Simulation summary

[r2SCAN on r2SCAN+rVV10 geometries] freestanding ZrO2 membrane with (112) faces and 8 cation layers, derived from the tetragonal P42/nmc polymorph, indexed with a = 3.6 Å, b = 3.6 Å, c = 5.2 Å, slab cell relaxed in plane, per-area values normalized to the as-cut area, no adsorbates (remark: not checked against measurements): polymorph energy of the bulk from which the slab was cut, measured from the monoclinic (P21/c) bulk = 79.8 meV per cation
[LDA on r2SCAN+rVV10 geometries] freestanding HfO2 membrane with (112) faces and 8 cation layers, derived from the tetragonal P42/nmc polymorph, both surfaces with 1 × (2 F in place of one O) per 36 Å² cell each, indexed to a 3.6 Å × 3.6 Å × 5.2 Å cell (remark: not checked against measurements): polymorph energy of the bulk from which the slab was cut, measured from the monoclinic (P21/c) bulk = 114.6 meV per cation
[PBEsol on r2SCAN+rVV10 geometries] freestanding Hf0.5Zr0.5O2 membrane with (101) faces and 8 cation layers, derived from the polar oIII polymorph (Pca2_1), 1:1 replacement of O with NH on both faces, 1 per face per 37 Å² cell, Hf and Zr occupying alternate planes, polar along c (remark: not checked against measurements): polymorph energy of the bulk from which the slab was cut, measured from the monoclinic (P21/c) bulk = 55.2 meV per cation